Calculated properties

Formula, Symmetry, Case, Method, Remark, Surface energy σ [J/m^2]
trigonal Y3Sb2S, #164, "(11-20) surface plane, 12.5-Å-thick slab", HSE12s, doubtful: it includes the strain energy of another functional's geometry, 1.0
Sc6PtTe2, P-62m, "(10-10) surface, 13.4 Å film", PET-MAD-S 1.6 (machine-learned potential), -, 0.9